Simulation summary

According to rev-vdW-DF2, a coherent epitaxial Co layer on clean TiC(100) (remark: the same calculation in r2SCAN+rVV10 missed its lab check on wetting) has a ΔE per atom for adding monolayer 1 from unstrained bulk metal (< 0 for wetting) of 1.19 eV, a per-atom energy of added monolayer 2 with the unstrained bulk metal as zero of -0.40 eV, a per-atom energy of added monolayer 3 with the unstrained bulk metal as zero of 0.33 eV, a change in surface free energy from the first ML at 0 K, with the metal chemical potential set to the bulk metal of 2.04 J m⁻² and a binding energy per atom of the first monolayer relative to free atoms (positive = bound) of 3.98 eV. At the PBEsol level, pseudomorphic Ru on Nb(110) (remark: the same calculation in r2SCAN+rVV10 missed its lab check on wetting) shows a ΔE per atom for adding monolayer 1 from unstrained bulk metal (< 0 for wetting) of 0.17 eV, a per-atom energy of added monolayer 2 with the unstrained bulk metal as zero of 0.78 eV, a per-atom energy of added monolayer 3 with the unstrained bulk metal as zero of 0.44 eV, a change in surface free energy from the first ML at 0 K, with the metal chemical potential set to the bulk metal of 0.37 J m⁻², a binding energy per atom of the first monolayer relative to free atoms (positive = bound) of 7.59 eV and an energy of the substrate-capped first monolayer relative to the uncapped overlayer, per film atom of -0.16 eV. According to r2SCAN+rVV10, a pseudomorphic Ag overlayer on Ta(100) (remark: this method missed its lab check on wetting) has a ΔE per atom for adding monolayer 1 from unstrained bulk metal (< 0 for wetting) of -0.42 eV, a per-atom energy of added monolayer 2 with the unstrained bulk metal as zero of -0.18 eV, a per-atom energy of added monolayer 3 with the unstrained bulk metal as zero of 0.06 eV, a change in surface free energy from the first ML at 0 K, with the metal chemical potential set to the bulk metal of -0.62 J m⁻², a binding energy per atom of the first monolayer relative to free atoms (positive = bound) of 3.59 eV and an energy of the substrate-capped first monolayer relative to the uncapped overlayer, per film atom of 2.29 eV. At the RPBE level, a pseudomorphic Co overlayer on Al(111) (remark: the same calculation in r2SCAN+rVV10 missed its lab check on wetting) shows a ΔE per atom for adding monolayer 1 from unstrained bulk metal (< 0 for wetting) of 0.51 eV, a per-atom energy of added monolayer 2 with the unstrained bulk metal as zero of 0.21 eV, a per-atom energy of added monolayer 3 with the unstrained bulk metal as zero of 0.33 eV, a change in surface free energy from the first ML at 0 K, with the metal chemical potential set to the bulk metal of 1.14 J m⁻², a binding energy per atom of the first monolayer relative to free atoms (positive = bound) of 3.84 eV and an energy of the substrate-capped first monolayer relative to the uncapped overlayer, per film atom of -0.94 eV. According to r2SCAN+rVV10, pseudomorphic Co on Mo(100) (remark: this method missed its lab check on wetting; the slab's magnetism may be an artefact; the reference is hcp Co, though this method puts fcc lower) has a ΔE per atom for adding monolayer 1 from unstrained bulk metal (< 0 for wetting) of -0.31 eV, a per-atom energy of added monolayer 2 with the unstrained bulk metal as zero of 0.05 eV, a per-atom energy of added monolayer 3 with the unstrained bulk metal as zero of 0.21 eV and a change in surface free energy from the first ML at 0 K, with the metal chemical potential set to the bulk metal of -0.50 J m⁻². According to rev-vdW-DF2, a pseudomorphic Al overlayer on Pt(110) (remark: the same calculation in r2SCAN+rVV10 missed its lab check on wetting; includes a change of the substrate itself) has a ΔE per atom for adding monolayer 1 from unstrained bulk metal (< 0 for wetting) of -2.44 eV, a per-atom energy of added monolayer 2 with the unstrained bulk metal as zero of 0.04 eV, a change in surface free energy from the first ML at 0 K, with the metal chemical potential set to the bulk metal of -3.53 J m⁻², a binding energy per atom of the first monolayer relative to free atoms (positive = bound) of 5.79 eV and an energy of the substrate-capped first monolayer relative to the uncapped overlayer, per film atom of 0.08 eV. At the PBEsol level, a pseudomorphic Mo overlayer on Rh(110) (remark: the same calculation in r2SCAN+rVV10 missed its lab check on wetting) shows a ΔE per atom for adding monolayer 1 from unstrained bulk metal (< 0 for wetting) of 0.05 eV, a per-atom energy of added monolayer 2 with the unstrained bulk metal as zero of 0.30 eV, a per-atom energy of added monolayer 3 with the unstrained bulk metal as zero of 0.32 eV, a change in surface free energy from the first ML at 0 K, with the metal chemical potential set to the bulk metal of 0.07 J m⁻², a binding energy per atom of the first monolayer relative to free atoms (positive = bound) of 7.07 eV and an energy of the substrate-capped first monolayer relative to the uncapped overlayer, per film atom of -0.68 eV. At the PBEsol level, a coherent epitaxial Pd layer on clean ZrN(100) (remark: the same calculation in r2SCAN+rVV10 missed its lab check on wetting) shows a ΔE per atom for adding monolayer 1 from unstrained bulk metal (< 0 for wetting) of 0.59 eV, a per-atom energy of added monolayer 2 with the unstrained bulk metal as zero of -0.05 eV, a per-atom energy of added monolayer 3 with the unstrained bulk metal as zero of -0.02 eV, a change in surface free energy from the first ML at 0 K, with the metal chemical potential set to the bulk metal of 0.90 J m⁻² and a binding energy per atom of the first monolayer relative to free atoms (positive = bound) of 3.86 eV. According to RPBE, a pseudomorphic Au overlayer on Pt(110) (remark: the same calculation in r2SCAN+rVV10 missed its lab check on wetting) has a ΔE per atom for adding monolayer 1 from unstrained bulk metal (< 0 for wetting) of -0.46 eV, a per-atom energy of added monolayer 2 with the unstrained bulk metal as zero of -0.03 eV, a per-atom energy of added monolayer 3 with the unstrained bulk metal as zero of -0.04 eV, a change in surface free energy from the first ML at 0 K, with the metal chemical potential set to the bulk metal of -0.65 J m⁻², a binding energy per atom of the first monolayer relative to free atoms (positive = bound) of 2.92 eV and an energy of the substrate-capped first monolayer relative to the uncapped overlayer, per film atom of 0.64 eV. At the RPBE level, a coherent epitaxial Ta layer on clean TiC(100) (remark: the same calculation in r2SCAN+rVV10 missed its lab check on wetting) shows a ΔE per atom for adding monolayer 1 from unstrained bulk metal (< 0 for wetting) of 0.76 eV, a per-atom energy of added monolayer 2 with the unstrained bulk metal as zero of 0.19 eV, a change in surface free energy from the first ML at 0 K, with the metal chemical potential set to the bulk metal of 1.31 J m⁻² and a binding energy per atom of the first monolayer relative to free atoms (positive = bound) of 6.72 eV. At the r2SCAN+rVV10 level, pseudomorphic V on Pd(110) (remark: this method missed its lab check on wetting; the program warned about an electronic state; the slab's magnetism may be an artefact) shows a ΔE per atom for adding monolayer 1 from unstrained bulk metal (< 0 for wetting) of -0.30 eV, a change in surface free energy from the first ML at 0 K, with the metal chemical potential set to the bulk metal of -0.44 J m⁻² and a binding energy per atom of the first monolayer relative to free atoms (positive = bound) of 5.21 eV. At the r2SCAN+rVV10 level, pseudomorphic Ag on bare ZrN(100) (remark: this method missed its lab check on wetting) shows a ΔE per atom for adding monolayer 1 from unstrained bulk metal (< 0 for wetting) of 0.67 eV, a per-atom energy of added monolayer 2 with the unstrained bulk metal as zero of -0.05 eV, a per-atom energy of added monolayer 3 with the unstrained bulk metal as zero of -0.06 eV, a change in surface free energy from the first ML at 0 K, with the metal chemical potential set to the bulk metal of 1.02 J m⁻² and a binding energy per atom of the first monolayer relative to free atoms (positive = bound) of 2.50 eV. According to PBEsol, a coherent epitaxial Au layer on clean MgO(100) (remark: the same calculation in r2SCAN+rVV10 missed its lab check on wetting) has a ΔE per atom for adding monolayer 1 from unstrained bulk metal (< 0 for wetting) of 1.12 eV, a per-atom energy of added monolayer 2 with the unstrained bulk metal as zero of -0.06 eV, a per-atom energy of added monolayer 3 with the unstrained bulk metal as zero of -0.03 eV, a change in surface free energy from the first ML at 0 K, with the metal chemical potential set to the bulk metal of 2.04 J m⁻² and a binding energy per atom of the first monolayer relative to free atoms (positive = bound) of 2.61 eV. According to RPBE, a pseudomorphic Au overlayer on Pd(100) (remark: the same calculation in r2SCAN+rVV10 missed its lab check on wetting; the program warned about an electronic state; the slab's magnetism may be an artefact) has a ΔE per atom for adding monolayer 1 from unstrained bulk metal (< 0 for wetting) of -0.41 eV, a per-atom energy of added monolayer 2 with the unstrained bulk metal as zero of 0.00 eV, a per-atom energy of added monolayer 3 with the unstrained bulk metal as zero of 0.03 eV, a change in surface free energy from the first ML at 0 K, with the metal chemical potential set to the bulk metal of -0.82 J m⁻², a binding energy per atom of the first monolayer relative to free atoms (positive = bound) of 2.86 eV and an energy of the substrate-capped first monolayer relative to the uncapped overlayer, per film atom of 0.29 eV. According to r2SCAN+rVV10, a pseudomorphic Os overlayer on Ru(0001) (remark: this method missed its lab check on wetting) has a ΔE per atom for adding monolayer 1 from unstrained bulk metal (< 0 for wetting) of 0.14 eV, a per-atom energy of added monolayer 2 with the unstrained bulk metal as zero of -0.01 eV, a per-atom energy of added monolayer 3 with the unstrained bulk metal as zero of 0.03 eV, a change in surface free energy from the first ML at 0 K, with the metal chemical potential set to the bulk metal of 0.36 J m⁻², a binding energy per atom of the first monolayer relative to free atoms (positive = bound) of 8.42 eV and an energy of the substrate-capped first monolayer relative to the uncapped overlayer, per film atom of -0.16 eV. According to rev-vdW-DF2, pseudomorphic Fe on bare TiN(111), ending in Ti (remark: the same calculation in r2SCAN+rVV10 missed its lab check on wetting; the slab's magnetism may be an artefact; a layer relaxed to another structure in this method) has a ΔE per atom for adding monolayer 1 from unstrained bulk metal (< 0 for wetting) of 0.44 eV, a per-atom energy of added monolayer 2 with the unstrained bulk metal as zero of 0.25 eV, a change in surface free energy from the first ML at 0 K, with the metal chemical potential set to the bulk metal of 0.91 J m⁻² and a binding energy per atom of the first monolayer relative to free atoms (positive = bound) of 4.59 eV. According to rev-vdW-DF2, a pseudomorphic Os overlayer on Ir(110) (remark: the same calculation in r2SCAN+rVV10 missed its lab check on wetting) has a ΔE per atom for adding monolayer 1 from unstrained bulk metal (< 0 for wetting) of 0.43 eV, a per-atom energy of added monolayer 2 with the unstrained bulk metal as zero of 0.06 eV, a per-atom energy of added monolayer 3 with the unstrained bulk metal as zero of 0.14 eV, a change in surface free energy from the first ML at 0 K, with the metal chemical potential set to the bulk metal of 0.65 J m⁻², a binding energy per atom of the first monolayer relative to free atoms (positive = bound) of 8.28 eV and an energy of the substrate-capped first monolayer relative to the uncapped overlayer, per film atom of -0.39 eV. According to rev-vdW-DF2, a pseudomorphic Re overlayer on Mg(0001) (remark: the same calculation in r2SCAN+rVV10 missed its lab check on wetting) has a ΔE per atom for adding monolayer 1 from unstrained bulk metal (< 0 for wetting) of 3.16 eV, a per-atom energy of added monolayer 2 with the unstrained bulk metal as zero of -0.35 eV, a per-atom energy of added monolayer 3 with the unstrained bulk metal as zero of 0.93 eV, a change in surface free energy from the first ML at 0 K, with the metal chemical potential set to the bulk metal of 5.74 J m⁻², a binding energy per atom of the first monolayer relative to free atoms (positive = bound) of 4.93 eV and an energy of the substrate-capped first monolayer relative to the uncapped overlayer, per film atom of -1.24 eV. At the RPBE level, pseudomorphic W on bare TaC(100) (remark: the same calculation in r2SCAN+rVV10 missed its lab check on wetting) shows a ΔE per atom for adding monolayer 1 from unstrained bulk metal (< 0 for wetting) of 1.82 eV, a per-atom energy of added monolayer 2 with the unstrained bulk metal as zero of -0.32 eV, a per-atom energy of added monolayer 3 with the unstrained bulk metal as zero of 0.30 eV, a change in surface free energy from the first ML at 0 K, with the metal chemical potential set to the bulk metal of 2.93 J m⁻² and a binding energy per atom of the first monolayer relative to free atoms (positive = bound) of 5.84 eV. According to rev-vdW-DF2, a pseudomorphic Ta overlayer on Os(0001) (remark: the same calculation in r2SCAN+rVV10 missed its lab check on wetting) has a ΔE per atom for adding monolayer 1 from unstrained bulk metal (< 0 for wetting) of -0.02 eV, a per-atom energy of added monolayer 2 with the unstrained bulk metal as zero of 0.20 eV, a per-atom energy of added monolayer 3 with the unstrained bulk metal as zero of 0.34 eV, a change in surface free energy from the first ML at 0 K, with the metal chemical potential set to the bulk metal of -0.04 J m⁻², a binding energy per atom of the first monolayer relative to free atoms (positive = bound) of 8.27 eV and an energy of the substrate-capped first monolayer relative to the uncapped overlayer, per film atom of 0.05 eV. According to rev-vdW-DF2, a pseudomorphic Fe overlayer on Ta(110) (remark: the same calculation in r2SCAN+rVV10 missed its lab check on wetting) has a ΔE per atom for adding monolayer 1 from unstrained bulk metal (< 0 for wetting) of 0.14 eV, a per-atom energy of added monolayer 2 with the unstrained bulk metal as zero of 0.22 eV, a per-atom energy of added monolayer 3 with the unstrained bulk metal as zero of 0.41 eV, a change in surface free energy from the first ML at 0 K, with the metal chemical potential set to the bulk metal of 0.28 J m⁻², a binding energy per atom of the first monolayer relative to free atoms (positive = bound) of 4.90 eV and an energy of the substrate-capped first monolayer relative to the uncapped overlayer, per film atom of 0.06 eV. At the r2SCAN+rVV10 level, a pseudomorphic Al overlayer on Zr(0001) (remark: this method missed its lab check on wetting; the slab's magnetism may be an artefact) shows a ΔE per atom for adding monolayer 1 from unstrained bulk metal (< 0 for wetting) of -0.42 eV, a per-atom energy of added monolayer 2 with the unstrained bulk metal as zero of 0.16 eV, a per-atom energy of added monolayer 3 with the unstrained bulk metal as zero of 0.09 eV, a change in surface free energy from the first ML at 0 K, with the metal chemical potential set to the bulk metal of -0.75 J m⁻², a binding energy per atom of the first monolayer relative to free atoms (positive = bound) of 4.16 eV and an energy of the substrate-capped first monolayer relative to the uncapped overlayer, per film atom of 0.10 eV. At the rev-vdW-DF2 level, a coherent epitaxial Ta layer on clean MgO(100) (remark: the same calculation in r2SCAN+rVV10 missed its lab check on wetting) shows a ΔE per atom for adding monolayer 1 from unstrained bulk metal (< 0 for wetting) of 2.39 eV, a per-atom energy of added monolayer 2 with the unstrained bulk metal as zero of -0.13 eV, a per-atom energy of added monolayer 3 with the unstrained bulk metal as zero of 0.23 eV, a change in surface free energy from the first ML at 0 K, with the metal chemical potential set to the bulk metal of 4.36 J m⁻² and a binding energy per atom of the first monolayer relative to free atoms (positive = bound) of 5.86 eV. According to PBEsol, a pseudomorphic Pd overlayer on Cu(111) (remark: the same calculation in r2SCAN+rVV10 missed its lab check on wetting) has a ΔE per atom for adding monolayer 1 from unstrained bulk metal (< 0 for wetting) of -0.04 eV, a per-atom energy of added monolayer 2 with the unstrained bulk metal as zero of 0.39 eV, a per-atom energy of added monolayer 3 with the unstrained bulk metal as zero of 0.25 eV, a change in surface free energy from the first ML at 0 K, with the metal chemical potential set to the bulk metal of -0.10 J m⁻², a binding energy per atom of the first monolayer relative to free atoms (positive = bound) of 4.48 eV and an energy of the substrate-capped first monolayer relative to the uncapped overlayer, per film atom of 0.12 eV.